At the the RPA on the rivals' mixture (on r2SCAN's orbitals) level, cubic Pt5Se8 (F-43m) shows an energy above the rivals' mixture by the RPA of 82 meV per atom. At the the RPA on the rivals' mixture (on r2SCAN's orbitals) level, MoAl12 (Im-3) shows an energy above the rivals' mixture by the RPA of -16 meV per atom. At the the RPA on the rivals' mixture (on r2SCAN's orbitals) level, monoclinic Sc6Se5 (C2/m) shows an energy above the rivals' mixture by the RPA of 73 meV per atom. At the the RPA on the rivals' mixture (on r2SCAN's orbitals) level, CaSn3 (Pm-3m) shows an energy above the rivals' mixture by the RPA of 16 meV per atom. According to the RPA on the rivals' mixture (on r2SCAN's orbitals), monoclinic Ti(CO3)2 (P2_1/c) has an energy above the rivals' mixture by the RPA of 115 meV per atom. According to the RPA on the rivals' mixture (on r2SCAN's orbitals), Hf2TiN3 (I4/mmm) has an energy above the rivals' mixture by the RPA of 10 meV per atom. At the the RPA on the rivals' mixture (on r2SCAN's orbitals) level, MgBeTe2 (I-42d) shows an energy above the rivals' mixture by the RPA of 39 meV per atom. At the the RPA on the rivals' mixture (on r2SCAN's orbitals) level, Zn2AuAlS4 (I-42m) shows an energy above the rivals' mixture by the RPA of 81 meV per atom. At the the RPA on the rivals' mixture (on r2SCAN's orbitals) level, orthorhombic Ru5Si3 (Pbam) shows an energy above the rivals' mixture by the RPA of 69 meV per atom.